the reaction RuO(cymene)* → Ru(cymene)* + O* on Ru(10-11) (cymene: p-cymene) was studied in harmonic transition-state theory on RPBE//rev-vdW-DF2 (remark: an adsorbate's ring lies on the surface, and has nearly left its metal), where its log10 of the forward rate constant in s⁻¹ at 200 °C equals 9.5, its log10 of the forward rate constant in s⁻¹ at 300 °C equals 10.2 and its log10 of the forward rate constant in s⁻¹ at 400 °C equals 10.6. the pre-reaction complex of the gas-phase protolysis Mo(OH)2Cl2 + H2O → Mo(OH)3Cl + HCl (in the S = 1 spin state) was studied in ωB97X-D3(BJ), where its molar entropy at 298 K and 1 bar referenced to the isolated reactants equals -145.4 J/(mol K), its sum of Hirshfeld charges on the atoms of the first reactant equals -0.21 e and its integrated spin density on the atoms of reactant 1 equals 1.96.